According to r²SCAN-D4/SMD//B3LYP-D4, the aqueous cleavage of the Al-P bond of AlCl2(H2O)-PH2 (a cluster model of AlP) by acid hydrolysis with H3O⁺ (3 further explicit waters, etchant at 1 mol/L, hydrolysis) (remark: this method missed its lab check; the vibrations don't confirm a saddle; includes the metal's uptake of water; the metal may hold too few waters) has a Gibbs free energy change ΔG on going from the separated reactants to the second TS (Al–P scission) at 25 °C of -63.4 kJ/mol.

At the rev-vdW-DF2 level, WS2 (P63/mmc) (2H polytype, in tension along [2-1-10], other stresses relaxed) (remark: the same calculation in r2SCAN+rVV10 missed its lab check; the structure may change to another form before the highest stress) shows an ideal tensile strength σ_ideal at the first Cauchy stress maximum of 19.4 GPa.

At the r2SCAN level, an O atom (bonded to 1 In, 1 Ga and 1 Zn; 2.39 Å from the defect) at an O vacancy with one H 3.4 Å away (charge -1; as H on metal; the missing O was bonded to 2 Ga and 2 Zn; the metals nearest to the vacant site are Zn at 1.3 Å, Zn at 1.6 Å, Ga at 2.3 Å, In at 2.8 Å and Ga at 3.2 Å) in amorphous InGaZnO₄ cooled from the melt at 3 K/ps (remark: such values missed their lab check; a learned potential made the glass; it may ionize in a larger cell; metals trap two of the electrons, and in HSE06 such forms are almost never as stable as charge +1) shows an electric quadrupole coupling constant C_Q of the O-17 nucleus of -3.85 MHz and an electric field gradient asymmetry parameter of 0.30.

According to PBEsol on HSE06 geometries, a vacancy of O next to a vacancy of O in ZrSiO4 (I41/amd) (charge -3, spin 1/2, about C1 symmetry, nucleus: Zr with 6 O at 2.13 to 2.72 Å and 1 Zr at 3.09 Å, 3.09 Å from the atom with the most spin) (remark: hardly checked against measurements for such a metal; the orbital term is left out, and may be large; the isotropic part lacks core polarization) has a ⁹¹Zr anisotropic hyperfine coupling constant b (A∥ = a + 2b) of -10.5 MHz.

According to rev-vdW-DF2, Mo(NH₃)(PF₃)₃* dissociation to Mo(NH₃)(PF₃)₂* + PF₃* on β-Mo₂N(001) (Mo/N termination) (remark: this method puts whole depositions too far uphill) has a reaction energy E_rxn, non-interacting separate adsorbates of -0.36 eV.

At the LC-ωPBE-D3(BJ)/SMD//B3LYP-D4 level, the aqueous WO₂(OH)-OWO₂OH + H₃PO₄ reaction (W–O cleavage, WO₃ cluster model) (4 extra explicit H2O, [etchant] = 1 M, incoming ligand coordinates to the metal first) (remark: this method missed its lab check; includes the metal's uptake of water; the metal may hold too few waters; forms with a further bridge, which can be much lower, were left out) shows a Gibbs free energy change at 25 °C on going from the separated reactants to transition state 4 (breaking of the W-O bond) of -16.4 kJ/mol and a ΔG(separated reactants → product complex) at 25 °C of -40.1 kJ/mol.

At the rev-vdW-DF2 level, Al(CH₃CH(CH₂)CH₃)Br* -> Al(CH₃CH(CH₂)CH₃)* + Br* on D023-ZrAl₃(110), Al terminated (remark: this method missed its lab check) shows a forward barrier E_a,fwd, referenced to the adsorbed reactant of 0.11 eV.

According to PBE0-D3(BJ)/SMD//B3LYP-D4, the aqueous cleavage of the Si-O bond of Si(CH3)F2-OSiH3 (a cluster model of a low-k organosilicate) by HF with H3O⁺ (3 further explicit waters, etchant at 1 mol/L, its parts already together, associative path) (remark: this method missed its lab check) has a Gibbs free energy barrier at 25 °C (largest rise from the reactants or any preceding minimum) of 70.6 kJ/mol and a per-bond log10 TST rate (rate in s⁻¹) for 1 M preassociated etchant at T = 25 °C of 0.4.

At the HSE06 level, O interstitial near the amorphous La₂O₃/amorphous SiO₂ interface (z = 5.3 Å into a-La₂O₃ (z = 0 at interface 1), bonding neighbors: q = +2, 3 La + 1 O, and q = -2, 4 La) (remark: one site in one model; a metastable level; this method missed its lab check) shows a +2/+1 trap level above the valence band edge of amorphous La₂O₃ of 1.89 eV, an E_CBM(a-La₂O₃) − ε(+2/+1) of 2.83 eV, a +2/+1 trap level above the valence band edge of amorphous SiO₂ of 4.04 eV, an E_CBM(a-SiO₂) − ε(+2/+1) of 3.44 eV, a +1/0 trap level above the valence band edge of amorphous La₂O₃ of 0.71 eV and an E_CBM(a-La₂O₃) − ε(+1/0) of 4.01 eV.

According to optB88-vdW//rev-vdW-DF2, the reaction Ni(CH2CHCH2)Cp(g) + AlI3(g) → NiAl(s) + CpH(g) + 1/2 CH2CHCHCH2(g) + 1/2 C2H2(g) + 3/2 I2(g) (remark: this method missed its lab check, putting depositions too far uphill) has an electronic energy change of the reaction, ΔE of 2.31 eV, a Gibbs free energy change at 200 °C for gaseous reactants and products each at 1 bar of 1.27 eV, a Gibbs free energy change at 300 °C for gaseous reactants and products each at 1 bar of 1.06 eV and a Gibbs free energy change at 400 °C for gaseous reactants and products each at 1 bar of 0.87 eV.

At the rev-vdW-DF2 level, AlH3(N(CH3)3) adsorbed on Al-terminated θ-CuAl2(001) precovered with 1.1 hfac per nm² (1.83 nm² cell, hfac: hexafluoroacetylacetonate) (remark: this method missed its lab check on clean surfaces; the clean surface's cell may differ in width) shows a change in adsorption energy relative to the clean surface (positive = weaker binding) of -0.19 eV.

At the HSE06 on r²SCAN geometries level, Si-site Re at a perfect (undissociated) screw dislocation in cubic Si (Fd3̄m) (Burgers vector 1/2⟨110⟩, line along ⟨110⟩, core structure: glide set, reconstructed with a double period, one defect per 15.4 Å of line) (remark: the same calculation in r2SCAN missed its lab check) shows a dislocation binding energy for a Fermi level 0.22 eV above the valence band maximum, positive if attractive of 1.08 eV and a dislocation binding energy for a Fermi level 0.95 eV above the valence band maximum, positive if attractive of 1.11 eV.

According to r²SCAN on HSE06 geometries, the fluorine-yttrium pair (F_O–Y_Hf) in hafnon (HfSiO₄) (charge +1, spin 1/2, about Cs symmetry, nucleus: O with 1 Si at 1.60 Å and 2 Hf at 2.14 to 2.30 Å, 2.66 Å from the atom with the most spin, mean of 2 alike) (remark: the sign means little, as η is near 1) has a ¹⁷O C_Q of -2.07 MHz.

According to r²SCAN ΔSCF, Li on Ga's site next to a vacancy of O in beta-Ga2O3 (C2/m) (charge 0, on the O site with 3 Ga at 1.84 to 1.94 Å and the Ga site with 4 O at 1.84 to 1.87 Å, atom: Ga with 5 O at 1.89 to 2.03 Å, 2.2 Å from the defect) (remark: such values missed their lab check, which had only other elements) has a ΔE_B(Ga 2p) relative to the same site in the perfect lattice of 0.65 eV, a Ga 2p BE shift referenced to the mean over Ga sites in the pristine host of 0.60 eV, an initial-state contribution to the Ga 2p core-level shift relative to the same site in the perfect crystal of 0.72 eV and a screening contribution to the Ga 2p binding-energy shift with respect to the corresponding site in the pristine crystal of -0.07 eV.

At the r2SCAN level, antipolar orthorhombic Pbca Hf₀.₅Zr₀.₅O₂ with cation fractions of 6.25% strontium and 12.5% niobium (no applied stress, one SQS realization with cell contents Hf₁₃Zr₁₃Nb₄Sr₂O₆₄) (remark: not checked against measurements) shows an E − E_Pca2_1 of -10.5 meV per formula unit.

According to binary-encounter-Bethe (BEB) theory on G0W0 levels//ωB97X-D3(BJ), gaseous GeH2(iPr) (name: dihydrido(isopropyl)germanium) (remark: this method missed its lab check) has a total electron-impact ionization cross section at the peak of 13.7 Å².

According to r²SCAN+rVV10, the reaction O-Zr(NMe2)3* + H2S → O-Zr(NMe2)2(SH)* + HNMe2 (co-reactant's ligand exchange; following O-H* + Zr(NMe2)4 → O-Zr(NMe2)3* + HNMe2; the grafted Zr is bonded to one O and one OH of the surface) on SiO₂(101) (α-cristobalite, 4.9 single silanols/nm²) (lateral cell size 1.63 nm²) (remark: not checked against measurements; the starting surface has a lower form) has a pre-reaction adsorption energy (negative = energetically favorable) of -0.51 eV, a ΔE_rxn (separated reactants → separated products) of -0.16 eV, an energy of the separated products relative to the separated reactants for the best site identified of -0.51 eV, an energy change on going from infinitely separated reactants to surface-bound products, before any desorb of -1.17 eV and a volatile by-product desorption energy of 1.01 eV.

According to ωB97M-V/SMD//B3LYP-D4, HF₂⁻-induced splitting of Ga(OH)₂(H₂O)-NHGa(OH)₂(H₂O) (GaN model cluster) at its Ga–N bond under aqueous conditions (3 extra explicit H2O, [etchant] = 1 M, incoming ligand coordinates to the metal first) (remark: this method missed its lab check; includes the metal's uptake of water; the metal may hold too few waters; forms with a further bridge, which can be much lower, were left out) has a ΔG(separated reactants → product complex) at 25 °C of -51.4 kJ/mol.

According to r2SCAN, In on Ga's site next to Zn on Ga's site in wurtzite GaN (P63mc) (net spin 1 μB at charge 0 and 0 μB at charge -1) (remark: from an extrapolated curve; such barriers missed their lab check, and real ones can be far lower) has a classical activation energy for hole capture at charge -1, from the CC diagram of 0.00 eV.

According to r2SCAN, Co on Ta's site next to a vacancy of Ta in Ta (Im-3m) (in the lowest form on its migration path) (remark: the same calculation in PBEsol missed its lab check) has a minimum principal component of the elastic dipole tensor (positive = expansive) of -19.8 eV, a median of the three elastic dipole tensor eigenvalues (positive when the crystal tends to expand) of -19.7 eV and a highest principal component of the elastic dipole tensor, P_max (positive for expansion of the host) of -19.7 eV.

According to ωB97M-V/SMD//B3LYP-D4, the first intermediate in the aqueous cleavage of the Si-Si bond of SiHF-Si on an edge of a ten-atom cage cut from silicon and capped with H, as on a (100) face (a cluster model of silicon) by F⁻ with NH4⁺ (3 further explicit waters, etchant at 1 mol/L, its parts already together, associative path; at this point: adduct) has a Wiberg bond index of the Si–Si bond to the leaving group of 0.94, an IAO net charge q(Si) of the central atom of 0.83 e and an IAO charge on the leaving Si of -0.01 e.

At the HSE06 on r²SCAN geometries level, a struck B lattice atom in cubic BN (F4̄3m) (4-fold coordinated by N, 184 atoms in the cell, 0 K, knock-on direction ≈3° from [111] and 3° from an outward bond vector, N atom 1.6 Å ahead and 0.1 Å off that line, one run with recoil energy 39.1 eV) (remark: not checked against measurements) shows a trajectory maximum of E_pot − E_pot(perfect crystal) of 29.56 eV.

At the r²SCAN+rVV10 level, one N2 molecule in Hf₂Si₂O₅N₂ (amorphous) (at one cell's bottleneck, in a ring of 2 Hf, 4 Si, 2 N and 4 O atoms, centred 1.79 Å from the nearest atom of the undisturbed glass, closest contact N to O 2.28 Å) (remark: a learned potential made the glass; for the intact gas, which may also react with the glass) shows a jump distance of 8.1 Å, a largest net host-atom displacement for the hop across the barrier of 0.3 Å, an activation energy for that single hop out of the shallower well (coarser computational settings) of 2.48 eV and an E_m of that single hop from its lower-energy site (coarser settings) of 2.63 eV.

At the r²SCAN with half a core hole level, an O atom (neighbours Zn at 1.93 Å (which has 4 O), Zn at 1.96 Å (4 O), Zn at 2.06 Å (5 O), Zn at 2.07 Å (5 O)) in amorphous oxide of Ga and Zn in the atomic ratio 1:5 (no defects, quench #2, broadening = 1 eV, energy calibrated to expt. ZnO peak) (remark: such values missed their lab check; a learned potential made the glass) shows an oxygen K-edge XAS onset (0.25 Mb cross-section threshold) of 531.45 eV, an O K-edge absorption centroid position in the 528–548 eV window of 539.04 eV, an energy of the 1st of 3 peaks in the oxygen K-edge X-ray absorption spectrum of 533.5 eV, an O K-edge NEXAFS peak energy (2nd peak out of 3) of 537.6 eV and a hν at O K-edge XAS peak 3 of 3 of 543.1 eV.